First-principles data

At the r2SCAN level, Y3Mn3Ga2Si [P-62m] shows a formation energy of -0.54 eV/atom.
According to r2SCAN, orthorhombic ZnInPS [I2_12_12_1, #24] has a formation energy of -0.61 eV/atom.
According to r2SCAN+U, tetragonal Zn4Ni3O8 [I4/mmm, #139] has a formation energy of -1.36 eV/atom.
According to r2SCAN, Pt2InSbS2 [P21] has a formation energy of -0.57 eV/atom.